Relaxed structures from a DFT study of CHOH adsorbed on Mo(110) precovered with 4.5 N(CH3)2 per nm²

They can include metastable forms and reference structures, such as a clean host or a free molecule. Learned potentials proposed many of the starting structures, and made any amorphous part.

A slab (C11H32Mo64N5O), relaxed in rev-vdW-DF2 with the first 32 atoms held:
113
Lattice="10.9074 0 0 -3.6358 10.2836 0 0 0 25" pbc="T T F"
Mo 0 0 6
Mo 2.727 0 6
Mo 5.454 0 6
Mo 8.181 0 6
Mo -0.909 2.571 6
Mo 1.818 2.571 6
Mo 4.545 2.571 6
Mo 7.272 2.571 6
Mo -1.818 5.142 6
Mo 0.909 5.142 6
Mo 3.636 5.142 6
Mo 6.363 5.142 6
Mo -2.727 7.713 6
Mo 0 7.713 6
Mo 2.727 7.713 6
Mo 5.454 7.713 6
Mo 0.909 1.285 8.226
Mo 3.636 1.285 8.226
Mo 6.363 1.285 8.226
Mo 9.089 1.285 8.226
Mo 0 3.856 8.226
Mo 2.727 3.856 8.226
Mo 5.454 3.856 8.226
Mo 8.181 3.856 8.226
Mo -0.909 6.427 8.226
Mo 1.818 6.427 8.226
Mo 4.545 6.427 8.226
Mo 7.272 6.427 8.226
Mo -1.818 8.998 8.226
Mo 0.909 8.998 8.226
Mo 3.636 8.998 8.226
Mo 6.363 8.998 8.226
Mo 2.709 0.014 10.441
Mo 1.832 2.562 10.435
Mo 0.894 5.157 10.435
Mo 0.024 7.698 10.427
Mo 5.447 0.02 10.463
Mo 8.16 0.023 10.494
Mo 10.873 0.022 10.482
Mo 7.313 2.544 10.483
Mo -0.896 2.556 10.457
Mo 4.556 2.561 10.458
Mo 3.62 5.168 10.458
Mo 6.322 5.177 10.503
Mo 9.06 5.174 10.473
Mo -2.709 7.697 10.456
Mo 2.77 7.689 10.483
Mo 5.494 7.67 10.498
Mo 2.744 3.841 12.518
Mo 5.469 3.844 12.543
Mo -0.012 3.871 12.508
Mo 8.159 3.868 12.528
Mo 6.391 8.943 12.54
Mo -1.811 8.995 12.515
Mo 0.918 8.963 12.5
Mo 3.699 8.998 12.584
Mo 0.937 1.238 12.672
Mo 3.572 1.33 12.678
Mo -0.884 6.373 12.666
Mo 1.795 6.474 12.67
Mo 6.242 1.196 12.754
Mo 9.161 1.342 12.914
Mo 4.508 6.398 12.942
Mo 7.306 6.462 12.957
C 7.681 0.523 14.239
N 4.734 1.112 14.474
N -0.143 1.388 14.514
N 2.845 6.193 14.532
N -1.946 6.563 14.536
H 7.379 2.447 14.617
H 2.691 4.016 14.648
N 5.901 6.446 14.634
H 1.01 9.24 14.637
H -0.07 3.536 14.663
H -1.736 8.714 14.714
H 5.563 8.526 14.894
O 8.025 1.761 14.963
H 4.683 3.163 14.95
H 6.313 4.406 15.035
H 7.269 9.628 14.969
H 4.08 10.007 15.004
H 8.812 4.507 15.072
C 2.537 4.949 15.241
H 2.937 8.219 15.162
C -0.039 2.618 15.291
C -1.628 7.774 15.299
C 1.008 10.167 15.254
C -0.05 0.304 15.49
C 4.68 2.194 15.461
C -1.736 5.461 15.487
C 2.596 7.245 15.53
C 5.794 7.63 15.491
H 1.484 4.948 15.576
C 5.989 5.315 15.565
H -0.661 5.354 15.73
H -0.582 7.739 15.658
H 0.921 2.643 15.843
H 1.516 7.317 15.765
H 0.072 10.149 15.847
H 1.867 10.067 15.948
H -0.873 2.712 16.012
H 0.87 0.403 16.105
H 3.751 2.131 16.066
H 3.17 4.815 16.141
H 5.019 5.132 16.054
H 6.729 7.795 16.05
H 9.985 0.313 16.175
H 5.543 2.143 16.156
H 4.991 7.513 16.237
H -2.28 7.89 16.187
H 6.719 5.52 16.366
H 8.646 5.655 16.441
H 3.115 7.015 16.482

A slab (C11H32Mo64N5O), relaxed in rev-vdW-DF2 with the first 32 atoms held:
113
Lattice="10.9074 0 0 -3.6358 10.2836 0 0 0 25" pbc="T T F"
Mo 0 0 6
Mo 2.727 0 6
Mo 5.454 0 6
Mo 8.181 0 6
Mo -0.909 2.571 6
Mo 1.818 2.571 6
Mo 4.545 2.571 6
Mo 7.272 2.571 6
Mo -1.818 5.142 6
Mo 0.909 5.142 6
Mo 3.636 5.142 6
Mo 6.363 5.142 6
Mo -2.727 7.713 6
Mo 0 7.713 6
Mo 2.727 7.713 6
Mo 5.454 7.713 6
Mo 0.909 1.285 8.226
Mo 3.636 1.285 8.226
Mo 6.363 1.285 8.226
Mo 9.089 1.285 8.226
Mo 0 3.856 8.226
Mo 2.727 3.856 8.226
Mo 5.454 3.856 8.226
Mo 8.181 3.856 8.226
Mo -0.909 6.427 8.226
Mo 1.818 6.427 8.226
Mo 4.545 6.427 8.226
Mo 7.272 6.427 8.226
Mo -1.818 8.998 8.226
Mo 0.909 8.998 8.226
Mo 3.636 8.998 8.226
Mo 6.363 8.998 8.226
Mo 4.574 2.562 10.449
Mo 7.294 2.561 10.422
Mo 0.931 5.174 10.385
Mo 0.017 7.72 10.443
Mo 4.526 10.258 10.443
Mo 2.703 0.025 10.496
Mo 5.439 0.005 10.496
Mo 10.901 0.013 10.461
Mo 1.839 2.548 10.491
Mo 9.99 2.576 10.456
Mo 6.382 5.146 10.498
Mo -1.823 5.152 10.484
Mo 3.641 5.155 10.461
Mo 2.741 7.705 10.463
Mo 5.465 7.716 10.478
Mo 8.164 7.72 10.461
Mo 2.732 3.8 12.545
Mo 5.484 3.798 12.535
Mo -0.851 6.413 12.545
Mo -1.874 9.006 12.532
Mo 9.04 1.378 12.561
Mo 0.039 3.869 12.586
Mo 0.992 8.945 12.554
Mo 6.34 1.24 12.664
Mo 4.474 6.332 12.676
Mo 1.818 6.436 12.659
Mo 7.216 6.415 12.707
Mo 3.724 9.031 12.691
Mo 6.349 8.968 12.669
Mo 0.897 1.315 12.759
Mo 8.256 3.921 12.768
Mo 3.575 1.29 12.902
H 10.222 1.527 14.058
C 9.915 2.781 14.086
N 2.06 0.852 14.549
N 5.121 1.214 14.489
N 7.989 5.406 14.498
H -0.782 5.964 14.535
N 3.004 6.175 14.463
H -1.222 8.976 14.501
N 5.163 9.054 14.529
H 3.188 4.021 14.601
H 5.266 3.297 14.817
H 1.143 9.404 14.804
H 8.242 0.783 14.925
H 5.522 6.984 14.872
H 2.938 8.197 15.093
C -1.699 9.792 15.123
C 2.934 4.924 15.21
H 6.06 4.924 15.227
C -1.722 5.949 15.158
H 1.659 2.789 15.311
C 5.088 0.035 15.352
C 5.309 2.353 15.383
C 5.612 7.95 15.391
H -2.75 9.542 15.353
C 5.051 10.198 15.443
O -1.061 3.005 15.472
C 2.653 7.205 15.456
C 7.074 5.095 15.605
H -1.912 6.957 15.569
C 1.796 1.769 15.672
H 1.936 4.781 15.666
H 1.564 7.2 15.668
H 6.671 8.082 15.687
H 9.125 2.459 15.844
H 2.436 10.111 15.805
H 9.674 0.199 15.865
H 6.293 2.301 15.887
H 3.692 4.903 16.024
H -1.392 5.283 15.977
H -1.125 9.696 16.066
H 4.367 0.179 16.178
H 0.865 1.482 16.194
H 4.526 2.407 16.165
H 7.421 4.202 16.159
H 7.031 5.93 16.33
H 5.024 7.901 16.328
H 4.399 9.94 16.303
H 2.615 1.735 16.416
H 3.17 7.01 16.416

A slab (C11H32Mo64N5O), relaxed in rev-vdW-DF2 with the first 32 atoms held:
113
Lattice="10.9074 0 0 -3.6358 10.2836 0 0 0 25" pbc="T T F"
Mo 0 0 6
Mo 2.727 0 6
Mo 5.454 0 6
Mo 8.181 0 6
Mo -0.909 2.571 6
Mo 1.818 2.571 6
Mo 4.545 2.571 6
Mo 7.272 2.571 6
Mo -1.818 5.142 6
Mo 0.909 5.142 6
Mo 3.636 5.142 6
Mo 6.363 5.142 6
Mo -2.727 7.713 6
Mo 0 7.713 6
Mo 2.727 7.713 6
Mo 5.454 7.713 6
Mo 0.909 1.285 8.226
Mo 3.636 1.285 8.226
Mo 6.363 1.285 8.226
Mo 9.089 1.285 8.226
Mo 0 3.856 8.226
Mo 2.727 3.856 8.226
Mo 5.454 3.856 8.226
Mo 8.181 3.856 8.226
Mo -0.909 6.427 8.226
Mo 1.818 6.427 8.226
Mo 4.545 6.427 8.226
Mo 7.272 6.427 8.226
Mo -1.818 8.998 8.226
Mo 0.909 8.998 8.226
Mo 3.636 8.998 8.226
Mo 6.363 8.998 8.226
Mo 2.709 0.015 10.442
Mo 10.884 0.039 10.443
Mo -0.891 2.55 10.45
Mo 1.837 2.559 10.444
Mo 3.603 5.138 10.447
Mo 0.024 7.703 10.443
Mo 5.437 0.021 10.481
Mo 8.158 0.03 10.483
Mo 7.302 2.531 10.512
Mo 4.545 2.556 10.496
Mo 0.918 5.147 10.46
Mo 6.34 5.137 10.458
Mo 9.074 5.147 10.467
Mo -2.713 7.695 10.463
Mo 2.736 7.709 10.457
Mo 5.463 7.681 10.457
Mo -0.035 3.819 12.509
Mo 5.495 3.887 12.548
Mo -1.815 9.016 12.513
Mo 8.168 3.807 12.559
Mo 0.92 8.956 12.551
Mo 3.565 9.04 12.552
Mo 6.349 8.969 12.551
Mo 0.914 1.224 12.673
Mo 3.58 1.379 12.662
Mo 2.725 3.93 12.684
Mo -0.905 6.36 12.67
Mo 1.812 6.44 12.67
Mo 4.62 6.46 12.654
Mo 7.341 6.47 12.786
Mo 6.297 1.247 12.941
Mo 9.086 1.238 12.928
C 5.977 7.397 14.154
H 5.781 8.575 14.253
N 4.661 1.251 14.527
N -0.176 1.414 14.528
N 2.319 5.355 14.496
N -2.093 6.484 14.486
N 7.669 0.944 14.62
H -0.31 3.55 14.606
H 4.436 5.511 14.742
H -1.83 8.609 14.706
H 3.746 9.062 14.707
H 0.996 9.398 14.816
H 8.669 4.411 14.873
H 0.236 5.413 14.914
H 4.883 3.323 14.961
C 0.056 2.685 15.204
H 7.426 2.957 15.231
H 7.186 9.673 15.157
C 4.366 0.062 15.338
C 3.496 5.632 15.313
C -1.897 7.679 15.311
C 4.007 9.947 15.339
C 4.445 2.412 15.405
H 1.127 2.824 15.434
C 8.642 5.367 15.423
C 1.197 5.529 15.431
O 6.038 7.073 15.54
H 3.294 0.017 15.602
C 0.081 0.394 15.555
H 3.365 2.598 15.57
C 7.642 1.976 15.669
H 3.449 6.658 15.733
H 4.973 9.73 15.829
H 1.128 0.456 15.915
H 1.223 6.549 15.865
H -0.948 7.606 15.877
H 7.681 5.448 15.959
H 5.325 7.538 16.021
H -2.731 7.819 16.022
H 3.233 9.961 16.125
H 8.599 2.018 16.215
H -0.513 2.771 16.154
H 3.567 4.929 16.169
H -1.45 5.336 16.174
H 4.942 0.064 16.286
H 1.256 4.814 16.277
H 10.337 0.555 16.439
H 6.856 1.753 16.412
H 4.913 2.263 16.398

A slab (C11H32Mo64N5O), relaxed in rev-vdW-DF2 with the first 32 atoms held:
113
Lattice="10.9074 0 0 -3.6358 10.2836 0 0 0 25" pbc="T T F"
Mo 0 0 6
Mo 2.727 0 6
Mo 5.454 0 6
Mo 8.181 0 6
Mo -0.909 2.571 6
Mo 1.818 2.571 6
Mo 4.545 2.571 6
Mo 7.272 2.571 6
Mo -1.818 5.142 6
Mo 0.909 5.142 6
Mo 3.636 5.142 6
Mo 6.363 5.142 6
Mo -2.727 7.713 6
Mo 0 7.713 6
Mo 2.727 7.713 6
Mo 5.454 7.713 6
Mo 0.909 1.285 8.226
Mo 3.636 1.285 8.226
Mo 6.363 1.285 8.226
Mo 9.089 1.285 8.226
Mo 0 3.856 8.226
Mo 2.727 3.856 8.226
Mo 5.454 3.856 8.226
Mo 8.181 3.856 8.226
Mo -0.909 6.427 8.226
Mo 1.818 6.427 8.226
Mo 4.545 6.427 8.226
Mo 7.272 6.427 8.226
Mo -1.818 8.998 8.226
Mo 0.909 8.998 8.226
Mo 3.636 8.998 8.226
Mo 6.363 8.998 8.226
Mo 1.802 2.586 10.44
Mo -1.798 5.131 10.446
Mo 0.931 5.131 10.435
Mo -0.009 7.735 10.442
Mo -3.617 10.282 10.439
Mo -0.895 10.272 10.438
Mo 4.53 2.599 10.462
Mo 7.235 2.61 10.508
Mo 9.968 2.607 10.473
Mo 3.669 5.11 10.473
Mo 6.397 5.11 10.502
Mo 2.73 7.729 10.47
Mo 5.435 7.739 10.472
Mo 8.159 7.741 10.475
Mo 1.841 10.276 10.473
Mo 4.581 10.273 10.47
Mo 0.886 1.293 12.504
Mo 3.644 1.273 12.524
Mo -0.913 6.436 12.515
Mo 1.835 6.403 12.504
Mo 7.317 6.356 12.548
Mo 9.046 1.246 12.553
Mo 6.366 1.304 12.552
Mo 4.614 6.463 12.611
Mo 0.023 3.803 12.662
Mo 2.7 3.906 12.68
Mo -1.798 8.953 12.68
Mo 0.868 9.041 12.676
Mo 3.582 8.973 12.789
Mo 6.38 9.04 12.793
Mo 5.406 3.824 12.954
Mo 8.202 3.919 12.954
C 4.992 8.086 14.2
H 5.068 6.938 14.428
N 3.733 3.592 14.547
N -1.047 4.055 14.52
N 2.037 8.797 14.466
N -2.995 9.125 14.472
H 3.564 1.402 14.621
N 6.814 3.781 14.644
H 2.032 6.631 14.604
H 0.664 0.986 14.661
H -0.801 6.219 14.655
H 7.176 1.7 14.896
H 8.102 7.068 14.902
H 5.497 0.547 14.971
H 9.677 2.022 15.112
H 6.551 5.846 15.072
C 3.418 2.331 15.225
C 1.961 7.554 15.226
C 0.715 0.059 15.272
C -0.725 5.282 15.254
H 3.84 5.592 15.259
C 8.064 8.027 15.435
C 6.883 2.585 15.49
C -0.857 2.979 15.504
O 4.952 8.549 15.546
H 4.916 9.524 15.457
C 1.883 9.857 15.466
H 2.365 2.327 15.559
C 3.483 4.611 15.582
C 6.729 4.899 15.593
H 0.312 5.24 15.636
H 1.66 0.092 15.849
H 0.215 2.862 15.758
H 2.4 4.682 15.809
H 1.004 7.496 15.779
H 2.798 7.48 15.946
H 10.777 0.127 15.988
H 5.919 2.401 15.989
H -1.892 8.13 15.997
H 0.93 9.735 16.023
H 4.05 2.174 16.122
H -1.397 5.439 16.121
H 7.658 4.982 16.182
H 7.225 8.017 16.155
H 2.711 9.834 16.203
H 7.637 2.702 16.288
H 5.905 4.75 16.31
H 9.522 3.213 16.449
H 3.987 4.338 16.529

A slab (C10H30Mo64N5), relaxed in rev-vdW-DF2 with the first 32 atoms held:
109
Lattice="10.9074 0 0 -3.6358 10.2836 0 0 0 25" pbc="T T F"
Mo 0 0 6
Mo 2.727 0 6
Mo 5.454 0 6
Mo 8.181 0 6
Mo -0.909 2.571 6
Mo 1.818 2.571 6
Mo 4.545 2.571 6
Mo 7.272 2.571 6
Mo -1.818 5.142 6
Mo 0.909 5.142 6
Mo 3.636 5.142 6
Mo 6.363 5.142 6
Mo -2.727 7.713 6
Mo 0 7.713 6
Mo 2.727 7.713 6
Mo 5.454 7.713 6
Mo 0.909 1.285 8.226
Mo 3.636 1.285 8.226
Mo 6.363 1.285 8.226
Mo 9.089 1.285 8.226
Mo 0 3.856 8.226
Mo 2.727 3.856 8.226
Mo 5.454 3.856 8.226
Mo 8.181 3.856 8.226
Mo -0.909 6.427 8.226
Mo 1.818 6.427 8.226
Mo 4.545 6.427 8.226
Mo 7.272 6.427 8.226
Mo -1.818 8.998 8.226
Mo 0.909 8.998 8.226
Mo 3.636 8.998 8.226
Mo 6.363 8.998 8.226
Mo 1.796 2.579 10.437
Mo 0.931 5.133 10.437
Mo -0.012 7.731 10.447
Mo -0.897 10.265 10.447
Mo 4.529 2.587 10.455
Mo 7.233 2.608 10.503
Mo 9.967 2.606 10.469
Mo -1.801 5.126 10.454
Mo 3.667 5.106 10.469
Mo 6.401 5.104 10.503
Mo 2.726 7.728 10.465
Mo 5.431 7.731 10.466
Mo 8.161 7.731 10.473
Mo 1.838 10.265 10.473
Mo 4.567 10.265 10.465
Mo 7.272 10.268 10.465
Mo 0.888 1.309 12.512
Mo 3.636 1.265 12.524
Mo 6.377 1.298 12.536
Mo -0.91 6.447 12.523
Mo 1.839 6.402 12.511
Mo 7.257 6.412 12.537
Mo 9.061 1.274 12.551
Mo 4.575 6.437 12.552
Mo 0.023 3.821 12.665
Mo 2.705 3.891 12.666
Mo -1.799 8.949 12.685
Mo 3.637 8.925 12.742
Mo 0.888 9.045 12.684
Mo 6.36 9.07 12.741
Mo 5.427 3.785 12.953
Mo 8.208 3.926 12.951
N 2.168 8.851 14.447
N -3.082 9.138 14.448
N 3.766 3.618 14.527
N -1.037 4.1 14.526
N 6.82 3.842 14.645
H 0.697 0.997 14.658
H 3.635 1.441 14.666
H -0.914 6.279 14.661
H 2.038 6.706 14.652
H 5.697 0.627 14.871
H 7.911 7.074 14.865
H 7.378 1.816 14.985
H 6.257 5.861 15.014
H 9.746 2.071 15.144
H 3.901 5.649 15.139
C -0.751 5.343 15.249
C 0.654 0.063 15.261
C 3.48 2.378 15.255
C 2.07 7.639 15.257
C 7.859 8.028 15.404
C 2.121 9.956 15.407
C 6.996 2.688 15.537
C -0.782 3.034 15.509
C 3.518 4.688 15.507
H 2.432 2.366 15.607
C 6.649 4.985 15.553
H 0.299 5.36 15.595
H 0.303 2.936 15.71
H 2.434 4.791 15.71
H 1.571 0.041 15.883
H 10.682 0.178 15.928
H 2.946 7.529 15.929
H 1.149 7.654 15.874
H 6.045 2.427 16.03
H 7.604 5.246 16.037
H 4.133 2.263 16.144
H -1.399 5.458 16.141
H 6.958 8.03 16.05
H -2.151 8.091 16.055
H 1.221 9.883 16.054
H 3.019 9.96 16.058
H 7.716 2.921 16.339
H 5.94 4.738 16.36
H 9.64 3.266 16.477
H 4.005 4.457 16.475
